DFT results

Crystal  Space group  Case  Functional  ε_s
ordered SrSiAs1.5P0.5  C2  -  r²SCAN  16.7
SnSi4O9  C2  -  r²SCAN  14.5
ordered Ga0.4Al0.6P0.8As0.2  Imm2  -2.4% (010) biaxial strain  r²SCAN  10.2
CsLuSe2  P6_3/mmc  -  PBEsol  12.9